First-principles data

alpha-quartz SiO2 (space group P3221), As on Si's site next to Mg on Si's site, charge -1
functional: DFT-r2SCAN
remark: such values missed their lab check
initial-state O 1s binding-energy shift from the perfect crystal (one atom 0.8 Å from the defect's centre): -0.67 eV
initial-state O 1s binding-energy shift from the perfect crystal (one atom 2.3 Å from the defect's centre): -3.11 eV
initial-state O 1s binding-energy shift from the perfect crystal (one atom 2.4 Å from the defect's centre): 0.55 eV
initial-state O 1s binding-energy shift from the perfect crystal (one atom 2.8 Å from the defect's centre, the lower in value of 2 sorts there): -3.22 eV
initial-state O 1s binding-energy shift from the perfect crystal (one atom 2.8 Å from the defect's centre, the higher in value of 2 sorts there): 0.61 eV
initial-state O 1s binding-energy shift from the perfect crystal (one atom 3.0 Å from the defect's centre, the lower in value of 2 sorts there): -3.19 eV

free-standing (001) slab of monoclinic (P21/c) ZrO2 with 8 cation layers, with 2 × (O replaced by 2 F) on each face per 27 Å² cell
functional: one-shot HSE06 on r²SCAN+rVV10 orbitals and geometries
remark: not checked against measurements
surface energy (mean of both faces, relative to the crystal and free HF and H2O at 0 K): -1.0 J/m2
energy relative to the bulk monoclinic (P21/c) phase and free HF and H2O at 0 K: -203.2 meV per cation
energy change from the bare film (per O replaced by 2 F, taking up HF and giving off H2O, negative if favorable): -2.052 eV
change in ionisation energy from the bare film (from the bulk band edge, mean of both faces): 1.74 eV

a free-standing (11-20) film of 10 cation layers cut from wurtzite (P63mc) GaN, with 1 NH3 taken up on each face per 29 Å² cell
functional: r²SCAN+rVV10
remark: not checked against measurements
change from the bulk in the spacing between cation layers 1 and 2 (counted from the surface, mean of both faces): -6.0 %
change from the bulk in the spacing between cation layers 2 and 3 (counted from the surface, mean of both faces): 1.4 %
change from the bulk in the spacing between cation layers 3 and 4 (counted from the surface, mean of both faces): -0.5 %
change from the bulk in the spacing between cation layers 4 and 5 (counted from the surface, mean of both faces): 0.0 %
change from the bulk in the spacing between cation layers 5 and 6 (counted from the surface, mean of both faces): -0.2 %

hafnium monosilicide (space group Pnma, #62), V_Hf-V_Si divacancy
functional: DFT-PBEsol
remark: the same calculation in r2SCAN missed its lab check on diffusion in compounds
migration barrier (along b): 1.66 eV
activation energy of diffusion, formation plus migration (along b, stoichiometric crystal at 300 °C): 5.76 eV

elemental silicon (space group Fd-3m, #227), under a constant hydrostatic pressure of 4 GPa, in shear on (111) along [11-2], other stresses relaxed, stress and strain counted from the hydrostatic state
functional: DFT-r2SCAN
lowest phonon frequency (over a small supercell's wavevectors without the translations, negative if imaginary, at 24.5% shear strain): 3.53 THz

corundum (aluminium oxide), N atom occupying an O lattice site neighboring a Cl atom occupying an O lattice site, charge 0, atom: Al with 4 O at 1.78 to 2.10 Å, 1 N at 1.90 Å and 1 Cl at 2.28 Å, 1.9 Å from the defect
functional: r²SCAN ΔSCF
remark: such values missed their lab check, which had only other elements
core-level Al 2p binding-energy shift (relative to the perfect crystal): -0.48 eV
initial-state part of the Al 2p shift (relative to the perfect crystal): -0.32 eV
final-state (screening) part of the Al 2p shift (relative to the perfect crystal): -0.16 eV

P42/nmc-phase ZrO2 with 6.25% Al and 6.25% Ga cation substitution, compensated by vacancies on 3.12% of the O sites, stress-free, one quasi-random Zr28Al2Ga2O62 cell
functional: r²SCAN+rVV10
remark: the tetragonal cell is distorted, and is tetragonal only on average
mean Born effective charge of Al: 3.21 e
mean Born effective charge of Zr: 5.29 e
mean Born effective charge of Ga: 3.36 e
mean Born effective charge of O: -2.60 e

carborundum (space group P63mc, #186), Ni dopant on the Si sublattice at the C core of the 90° Shockley partial on the basal plane, 4H polytype, Burgers vector 1/3⟨1-100⟩, line along ⟨11-20⟩, glide plane (0001), core structure: glide set, with the double-period reconstruction, one defect per 12.3 Å of line
functional: HSE06 on r²SCAN geometries
remark: the same calculation in r2SCAN missed its lab check in Si
binding energy to the dislocation (positive if they attract, charge -1): 1.16 eV
binding energy to the dislocation (positive if they attract, charge 0): 1.50 eV
binding energy to the dislocation (positive if they attract, charge -2): 0.74 eV

Pd single atom + V_S(top) + V_S(bottom), nearest pair, in free-standing 1T-TiS2 monolayer
functional: RPBE on r²SCAN+rVV10 geometries
remark: not checked against measurements; the empty opening is metastable; a trap on the path costs more to leave; assumes that the spin changes freely
barrier to pass through the sheet from where it lands: 0.24 eV

the aqueous cleavage of the Si-N bond of Si(NH2)2F-NHSiH3 (a cluster model of silicon nitride) by F⁻, 4 further explicit waters, etchant at 1 mol/L, associative path
functional: ωB97M-V/C-PCM//B3LYP-D4
remark: this method missed its lab check; the change with temperature is unreliable; probably overstates the barrier, as another protonated group would leave first; ωB97M-V's Si-N barriers are far below those from measured etch rates
log10 of the Eyring rate per bond in s⁻¹ (80 °C, 1 mol/L of etchant): 1.1

the gas-phase dissociation CrO2Cl(NH2) → CrO2Cl + NH2
functional: PBE0-D3(BJ)//ωB97X-D3(BJ)
remark: not checked against measurements; the double hybrid and the other functionals disagree
bond dissociation energy at 0 K: 2.80 eV

reaction Ni(Me-amd)2* + H* → Ni(Me-amd)* + HMe-amd* on Ni-terminated δ-Ni2Si(100) (axes b < a < c), HMe-amd: N,N'-dimethylacetamidine, Me-amd: N,N'-dimethylacetamidinate
functional: rev-vdW-DF2
remark: this method missed its lab check; the saddle is only one stage's, and another may be higher; the barrier may be far too high, as the path may not begin at the reactant's lowest pose; DFT didn't follow the whole path
activation barrier from the separately adsorbed reactants: 0.89 eV

*SiClCH2CHCH2 → *SiCH2CHCH2 + *Cl on CoSi2(111) (Si-terminated)
functional: optB88-vdW//rev-vdW-DF2
remark: the same calculation in rev-vdW-DF2 missed its lab check; the saddle has no imaginary mode on a rigid slab
activation barrier from the adsorbed reactant: 0.84 eV

Mg-doped monoclinic ZrO2 (P21/c) with Mg on 9.38% of cation sites and charge-compensating vacancies on 4.69% of O sites, stress-free, one quasi-random Zr29Mg3O61 cell
functional: r²SCAN+rVV10
remark: not checked against measurements
mean optical permittivity: 4.64

InGaZnO4 (space group P2/m), Hf on In's site next to interstitial O, Ga and Zn ordered in rows, charge 0, spin 1/2, on the In site with 6 O at a mean 2.19 Å, about Cs symmetry, nucleus: O with 1 O at 2.02 Å, 1 Zn at 2.07 Å, 1 Hf at 2.08 Å and 1 In at 2.08 Å, part of the defect and with the most spin, mean of 2 alike
functional: r²SCAN on HSE06 geometries
remark: this charge is never the stable one
quadrupole coupling eQVzz/h of ¹⁷O: -5.09 MHz
net spin on the atom (in its Voronoi cell): 0.475 electrons

the gas-phase ion-pair formation e⁻ + BClI → BI⁺ + Cl⁻ + e⁻
functional: r²SCAN-D4//ωB97X-D3(BJ)
remark: not checked against measurements
thermochemical threshold energy at 0 K: 9.44 eV

aqueous conversion of [Zr(OH)4(H2O)2] (distorted octahedral, singlet) to [Zr(OH)4(H2O)3] (capped octahedral, singlet), balanced by liquid water
functional: LC-ωPBE-D3(BJ)/SMD//B3LYP-D4 with no outer waters
remark: not checked against measurements
standard Gibbs energy change at 25 °C: 34.2 kJ/mol

H-covered InP(001)-2×2, reaction In(CH3)3(g) + H* → In(CH3)2* + CH4(g) (exchange with a surface group; the molecule's C atom bonds to the surface group's H atom, and the rest of the molecule stays on the surface) at a surface P atom, one H on each dimer, 1.39 nm² cell
functional: rev-vdW-DF2//r²SCAN+rVV10
remark: not checked against measurements; includes a rearrangement after desorption
desorption energy of the gaseous product: -0.38 eV

a-InGaO (In:Ga = 3:1), In atom (bonded to 6 O; 3.70 Å from the defect) at an O vacancy (charge 0; the missing O was bonded to 3 In and 1 Ga; nearest metals Ga at 1.6 Å, In at 1.9 Å, In at 2.4 Å, In at 2.5 Å and In at 3.7 Å)
functional: LAK on r²SCAN geometries
remark: such values missed their lab check, which had only other elements; a learned potential made the glass
quadrupole coupling C_Q of ¹¹⁵In: 109 MHz

h-BN (space group P63/mmc), vacancy of N, at the measured lattice, charge 0, spin 1/2, about Cs symmetry, nucleus: B with 2 N at 1.44 Å, with the most spin
functional: DFT-HSE06
remark: in a test radical the isotropic part was over 25% off the all-electron value
isotropic ¹¹B hyperfine coupling a: 271 MHz
axial ¹¹B hyperfine coupling b (A∥ = a + 2b): 20.2 MHz

organosilica glass (SiCOH) with Si:CH3 = 3:1 (model composition Si30C10O55H30), reaction Si-O + HF → Si-F + H-O of one molecule with one Si-O bond, at one 1.6 Å bond picked as typical, with the attacked Si bonded to 4 O, and the leaving O to 2 Si at an angle of 164° to the bond
functional: rev-vdW-DF2 on r²SCAN+rVV10 geometries
remark: not checked against measurements; the glass is a bond-switching model
energy of the molecule beside the bond before it reacts (relative to the free gas and the empty glass): -0.39 eV

SiO2-on-Si3N4 structure, Si dangling bond (backed by two N and one O) (charge +1; 1.9 Å into the amorphous Si3N4 from the interface; nearest its centre are Si at 0.0 Å, O at 1.6 Å and N at 1.7 Å) in a stack
functional: PBEsol on HSE06 geometries
remark: atoms' shifts narrowly missed their lab check; one small model of the interface
initial-state Si 2p binding-energy shift caused by the defect (one atom 0.0 Å from the defect's centre): 1.57 eV
initial-state O 1s binding-energy shift caused by the defect (one atom 1.6 Å from the defect's centre): 1.00 eV
initial-state N 1s binding-energy shift caused by the defect (one atom 1.7 Å from the defect's centre): 0.65 eV
initial-state N 1s binding-energy shift caused by the defect (one atom 1.8 Å from the defect's centre): 1.18 eV
initial-state N 1s binding-energy shift caused by the defect (one atom 1.9 Å from the defect's centre): 2.03 eV
initial-state Si 2p binding-energy shift caused by the defect (one atom 2.3 Å from the defect's centre): 0.79 eV

gaseous Ru(dmbd)(CO)3, name: tricarbonyl(2,3-dimethylbutadiene)ruthenium
functional: ωB97M-V without VV10//ωB97X-D3(BJ)
remark: not checked against measurements
mean static electronic polarizability: 22.2 Å³

Ir(CH2CHCH2)(ads) on Ir(211)
functional: rev-vdW-DF2
net Bader charge on the adsorbate: 0.01 e
work function change on adsorption (one adsorbate per 1.09 nm²): -0.65 eV
highest harmonic wavenumber of the adsorbate: 3085 cm-1

aqueous cleavage of the Ge-O bond of Ge(OH)3-OSiH3 (a cluster model of SiGe's oxide) by two HF, 3 further explicit waters, etchant at 1 mol/L, its parts already together, associative path
functional: ωB97M-V/C-PCM//B3LYP-D4
remark: this method missed its lab check; the change with temperature is unreliable
log10 of the Eyring rate per bond in s⁻¹ (80 °C, 1 mol/L of preassociated etchant): 4.4

amorphous mixed oxide of indium, gallium and zinc in the atomic proportions 4:2:3, O atom (bonded to 2 In, 1 Ga and 1 Zn at 1.83 to 2.33 Å), defect-free, quenched sample 3
functional: LAK on r²SCAN geometries
remark: such values missed their lab check; a learned potential made the glass
quadrupole coupling C_Q of ¹⁷O: -3.60 MHz

F_i in a supercell of m-HfO2(001) between TaC(001) electrode slabs, 2.3 Å from the electrode's outer plane at interface 1, 7.5×10¹³ per cm²
functional: DFT-r2SCAN
remark: one site in one model; not checked against measurements
formation energy at the electrode's Fermi level (against F2 molecules): -4.59 eV

Si in place of C close to the boundary between the SiO2 film and the 4H-SiC(11-20) substrate, 2.0 Å into the 4H-SiC from interface 2, at a site bonded to 4 Si
functional: DFT-HSE06
remark: one site in one model; shallow levels aren't counted; includes a wider rearrangement of the stack; its depth differs with its charge
stable charge with the Fermi level at the VBM of 4H-SiC: 2 e
stable charge with the Fermi level at the CBM of 4H-SiC: 0.00 e

the reaction NbBr5(g) + 13/2 SiH3Cl(g) → NbSi2(s) + 5/4 SiBr4(g) + 13/4 SiH2Cl2(g) + 13/2 H2(g)
functional: RPBE//rev-vdW-DF2
remark: this method missed its lab check, putting depositions too far uphill
electronic reaction energy: -1.65 eV
reaction free energy with each gas at 1 bar (200 °C): -3.31 eV
reaction free energy with each gas at 1 bar (300 °C): -3.61 eV
reaction free energy with each gas at 1 bar (400 °C): -3.92 eV

MoO2(NH)Br* dissociation to MoO2NBr* and H* on the Mo/N termination of β-Mo2N(001)
functional: harmonic transition-state theory on optB88-vdW//rev-vdW-DF2
remark: the same calculation in rev-vdW-DF2 missed its lab check on barriers
log10 of the backward rate constant in s⁻¹ (300 °C, per site at unit coverages): 1.5

reaction MoH2Cp2(g) + 5 HCHO(g) → Mo(s) + 5 C2H2(g) + 5 CO(g) + 6 H2(g)
functional: ωB97M-V with measured sublimation enthalpies
remark: this method missed its lab check
reaction enthalpy at 298 K: 9.27 eV

TiN(111) capped by 1 ML O in the next-layer N positions, with one in three O bearing H, reaction O-H* + butanal → O-(butanal·H)*, 0.93 nm² cell
functional: RPBE//r²SCAN+rVV10
remark: r2SCAN+rVV10 missed its lab check on barriers
activation barrier (from the adsorbed state): 0.62 eV
transition-state energy (relative to the separated reactants): 0.72 eV